{"compound": "La2Cr2Si2N", "space_group": "C2/m", "method": "r2SCAN", "g(E_F) [per eV per atom]": 0.20}
{"compound": "Sc₅Ga₄Al", "space_group": "P4/mmm", "method": "r2SCAN", "g(E_F) [per eV per atom]": 0.39}